TPSS gives Ba2As3P3 (Cm, no. 8) (remark: doubtful: it includes the strain energy of another functional's geometry) an energy of mixing from BaP3 and BaAs3 in the C2/m structure of 37.20 meV/atom.